DFT results

r2SCAN+rVV10 predicts that P42/nmc-phase ZrO2 whose cation sites are 6.25% Sc and whose O sites are 1.56% vacant, the vacancies compensating the dopant (on a (111) polar-phase template at 0% epitaxial strain, in its own energetically favored orientation, one Zr30Sc2O63 quasirandom configuration) has a Z*(Sc), mean of 3.98 e, a Z*(Zr), mean of 5.41 e and a Z*(O), mean of -2.70 e. r2SCAN+rVV10 predicts that Hf0.5Zr0.5O2:Sc (Pca2₁, 6.25% cation-site substitution, 1.56% of O sites vacant for charge balance) ((001)-oriented film at 0% biaxial strain, single Hf15Zr15Sc2O63 special quasirandom structure) has a Z*(Sc), mean of 3.92 e, a Z*(Hf), mean of 5.21 e, a Z*(Zr), mean of 5.30 e and a Z*(O), mean of -2.63 e. r2SCAN+rVV10 predicts that Hf0.5Zr0.5O2:Sc (Pca2₁, 12.5% cation-site substitution, 3.12% of O sites vacant for charge balance) ((001)-oriented film at -2% biaxial strain, single Hf14Zr14Sc4O62 special quasirandom structure) (remark: the polar phase is strongly distorted) has a Z*(Sc), mean of 3.93 e, a Z*(Hf), mean of 5.19 e, a Z*(Zr), mean of 5.32 e and a Z*(O), mean of -2.63 e. r2SCAN+rVV10 predicts that polar orthorhombic (Pca21) HfO2 with Sc on 6.25% of the cation sites and compensating vacancies on 1.56% of the O sites ((001) film at +1% biaxial strain, one quasi-random Hf30Sc2O63 cell) has a Z*(Sc), mean of 3.90 e, a Z*(Hf), mean of 5.17 e and a Z*(O), mean of -2.59 e. r2SCAN+rVV10 gives ZrO2:(Sc,F) in the polar Pca2₁ phase, 3.12% cation-site Sc and 1.56% anion-site F (σ = 0, single SQS configuration, Zr31ScO63F) a Z*(Sc), mean of 4.00 e, a Z*(Zr), mean of 5.36 e, a Z*(O), mean of -2.68 e and a Z*(F), mean of -1.55 e. r2SCAN+rVV10 predicts that Sc,P-codoped polar orthorhombic Hf0.5Zr0.5O2 (Pca2₁) with 3.12% Sc and 3.12% P on the cation sites (σ = 0, single SQS configuration, Hf15Zr15ScPO64) has a Z*(Sc), mean of 4.00 e, a Z*(Hf), mean of 5.23 e, a Z*(Zr), mean of 5.32 e, a Z*(P), mean of 4.13 e and a Z*(O), mean of -2.60 e.